DFT results

FeGeMg5O8 (Immm, no. 71) by DFT-HSE06 → formation energy -2.44 eV per atom
D023 titanium trialuminide by DFT-r2SCAN → formation energy -0.44 eV per atom [expt.: TiAl3 (DO22, I4/mmm): formation enthalpy = -146.4 kJ/mol, or -0.3793 eV/atom (298 K)]
As4Ba2Sn (I-42d, no. 122) by DFT-r2SCAN → formation energy -0.82 eV per atom
C36Si35Ti (P3m1, no. 156) by HSE06+D3 → formation energy -0.33 eV per atom